Simulation summary

r2SCAN+rVV10 run on amorphous As12Ge24Te64 (remark: a learned potential made the glass; its conductivities tend to be high) finished: 300 K min. thermal conductivity (Cahill-Pohl) = 0.25 W/mK, high-temperature minimum thermal conductivity (Cahill model) = 0.25 W/mK, longitudinal acoustic (LA) sound velocity v_LA = 2.27 km/s, transverse elastic wave velocity = 1.21 km/s
r2SCAN+rVV10 run on amorphous Al53Y47 oxynitride with 39% N (remark: a learned potential made the glass) finished: harmonic phonon specific heat at 100 K = 0.195 J/(g K), harmonic phonon specific heat at 150 K = 0.311 J/(g K), harmonic phonon specific heat at 200 K = 0.406 J/(g K), harmonic phonon specific heat at 250 K = 0.479 J/(g K), harmonic phonon specific heat at room temperature = 0.535 J/(g K), harmonic phonon specific heat at 400 K = 0.608 J/(g K)
r2SCAN+rVV10 run on amorphous Hf0.56Ta0.34Ba0.1O2.07 (remark: a learned potential made the glass) finished: 300 K min. thermal conductivity (Cahill-Pohl) = 0.82 W/mK, high-temperature minimum thermal conductivity (Cahill model) = 0.89 W/mK, longitudinal acoustic (LA) sound velocity v_LA = 4.29 km/s, transverse elastic wave velocity = 2.32 km/s
r2SCAN+rVV10 run on amorphous Hf54Ta46 oxide (remark: a learned potential made the glass; this method failed its lab check; its conductivities tend to be low) finished: thermal conductivity (Allen-Feldman, 100 K) = 0.393 W/mK, thermal conductivity (Allen-Feldman, 150 K) = 0.539 W/mK, thermal conductivity (Allen-Feldman, 200 K) = 0.651 W/mK, thermal conductivity (Allen-Feldman, 250 K) = 0.735 W/mK, thermal conductivity (Allen-Feldman, 400 K) = 0.877 W/mK, thermal conductivity (Allen-Feldman, 500 K) = 0.923 W/mK
r2SCAN+rVV10 run on amorphous Y0.38Zn0.36Si0.26O1.45 (remark: a learned potential made the glass) finished: mass per unit volume = 4.560 g/cm3, E-modulus = 95.084 GPa, average number of nearest neighbors per cation = 5.012, mean bond length = 2.072 angstrom, formation energy per atom = -2.931 eV/atom
HSE06 run on amorphous Sb8Si20Te72 (remark: a learned potential made the glass) finished: calculated bandgap energy with band tails omitted = 1.619 eV
HSE06 run on amorphous Al0.5N0.5, Ag in an interstitial position (Ag(i)) (remark: this method missed its lab check in oxides; a learned potential made the glass; only 3 of 6 sites gave a value) finished: trap level σ over sites (vertical transition 0 → +1, energies from E_v) = 0.59 eV, trap level σ over sites (vertical transition 0 → -1, energies from E_v) = 0.57 eV, trap level σ over sites (vertical transition -1 → 0, energies from E_v) = 0.51 eV
r2SCAN run on amorphous Mg0.5Si0.5OxNy (N/(N+O) = 0.07) (remark: a learned potential made the glass) finished: formation energy per atom = -2.783 eV/atom